{"formula": "native copper oxide modeled as Cu2O(100) with 5.6 bridging OH nm⁻²", "case": "reaction Ru(EtCp)2 → C14H17Ru* + H* (by C-H scission, and then H2O leaves to the gas; Ru(EtCp)2 = bis(ethylcyclopentadienyl)ruthenium) at a full inhibitor layer of (dimethylamino)trimethylsilane (bound by SiMe3(NMe2) + H* → SiC3H9* + C2H7N; 2.8 per nm²), less one molecule per cell,, supercell area 1.43 nm², p_gas = 10 Pa", "xc": "transition-state theory on HSE06-D3(BJ)//r²SCAN+rVV10", "remark": "not checked against measurements; from a constrained structure, not a true saddle; the highest top is that of the by-product's leaving; the true top may be higher; with estimated vibrations", "log10 of the net rate per site in s⁻¹ at 150 °C, ignoring competing reactions": -12.9, "log10 of the net rate per site in s⁻¹ at 250 °C, ignoring competing reactions": -10.7, "log10 of the net rate per site in s⁻¹ at 350 °C, ignoring competing reactions": -9.2}